Computed values

[r²SCAN+rVV10] WSeTe, two-dimensional structure, strained -2.4% along both in-plane axes: EA = 3.5 eV
[GGA-PBEsol] PbS, sheet: EA = 2.9 eV
[GGA-PBE] ordered Mg0.5Zn0.5Cl2, two-dimensional structure: EA = 3.5 eV
[r²SCAN] ordered In0.5Ga0.5Se, two-dimensional structure (remark: doubtful): EA = 4.3 eV
[PBE+D3(BJ)] InGaS2, sheet, +3% uniaxial strain in its plane, at right angles to a shortest lattice vector, other dimensions held (remark: doubtful): EA = 4.4 eV
[DFT-LDA] ordered Hf0.5Zr0.5NBr, two-dimensional structure, uniaxially strained in-plane by +6%, normal to a shortest lattice vector: EA = 4.8 eV
[PW91] TlBr, sheet: EA = 2.5 eV
[LAK] SiP, sheet, on the lattice of GeP: EA = 3.9 eV
[GGA-PBEsol] PtPI, sheet, +2% biaxial strain in its plane (remark: doubtful): EA = 3.9 eV
[HSE] AlPN2, two-dimensional structure, strained -0.8% along both in-plane axes: EA = 3.9 eV
[r²SCAN] TeI (tellurium(I) iodide), two-dimensional structure, strained -0.75% along both in-plane axes: EA = 4.5 eV
[HSE] WS2 (tungsten(IV) sulfide), two-dimensional structure, strained -1% along both in-plane axes: EA = 3.6 eV
[HSE] SbOBr, sheet: EA = 4.5 eV
[r²SCAN+D4] Sb2Se2Te, two-dimensional structure, uniaxially strained in-plane by +2.25%, normal to a shortest lattice vector: EA = 4.8 eV
[DFT-LDA] ordered MoTe1.5S0.5, two-dimensional structure, strained +4.8% along both in-plane axes (remark: doubtful): EA = 4.3 eV
[HSE] Sb2S3, sheet, -2% uniaxial strain in its plane, at right angles to a shortest lattice vector: EA = 4.0 eV
[r²SCAN] PtSTe, sheet (remark: doubtful): EA = 3.2 eV
[PW91] ordered GaTeCl0.5I0.5, two-dimensional structure, strained +0.75% along both in-plane axes (remark: doubtful): EA = 4.1 eV
[PBE+D4] Sb2Te3, sheet: EA = 4.1 eV
[rSCAN] MoSe2, sheet: EA = 4.1 eV
[RPBE] AsSbSTe2, two-dimensional structure, strained +1.6% along both in-plane axes (remark: doubtful): EA = 4.9 eV
[GGA-PBE] MgSnS2, sheet (remark: doubtful): EA = 4.6 eV
[HSE03] BiSbSeTe2, two-dimensional structure (remark: doubtful): EA = 4.5 eV
[BLYP] PtSSe, two-dimensional structure, strained +3% along both in-plane axes: EA = 4.3 eV
[HSE] Sn2TiS3Se3, two-dimensional structure, +1% uniaxial strain along the shortest lattice vector (remark: doubtful): EA = 5.8 eV
[GGA-PBE] Mo3S4Se2, two-dimensional structure, strained -1% along both in-plane axes (remark: doubtful): EA = 4.1 eV
[r²SCAN] MoSSe, sheet, +6% biaxial strain in its plane (remark: doubtful): EA = 4.9 eV
[r²SCAN] WO2 (tungsten(IV) oxide), two-dimensional structure: EA = 5.2 eV
[DFT-LDA] PtSe2 (platinum(IV) selenide), two-dimensional structure, uniaxially strained in-plane by +1%, normal to a shortest lattice vector: EA = 4.6 eV
[GGA-PBEsol] GaSe (gallium monoselenide), two-dimensional structure: EA = 3.7 eV
[r²SCAN+D4] InS (indium(II) sulfide), two-dimensional structure, uniaxially strained in-plane by -0.8%, normal to a shortest lattice vector: EA = 4.5 eV
[HSEsol] InI, sheet, -0.8% biaxial strain in its plane: EA = 2.5 eV